Simulation summary

| formula | system | functional | mean length of its S–Cu bonds with the surface prior to the kick [angstrom] | net Bader charge of the kicked sulfur atom prior to recoil [e] | average QTAIM charge of the Cu atoms directly bonded to it before the impulse [e] |
|---|---|---|---|---|---|
| surface obtained by adding 11.2 S atoms per nm² to bare Cu(110) | recoil ejection of S from the surface, kick along the outward normal to the S atom, which has 4 S-Cu bonds to the surface and is outermost, 0.72 nm² cell at 0 K | DFT (r2SCAN) | 2.23 | -0.64 | 0.45 |